Simulation summary

According to HSE06 hybrid DFT, a (0001) slab of Ag3Cu (t ≈ 9 Å, outermost Ag atoms replaced with Zn) (remark: doubtful) has a vacuum work function of 4.4 eV.